Calculated properties

Compound; Symmetry; Functional; Remark; Energy of mixing from SiO2 and GeO2 in the Ibam structure [meV/atom]
SiGe5O12; Cm, #8; MS2; doubtful: it includes the strain energy of another functional's geometry; 7.316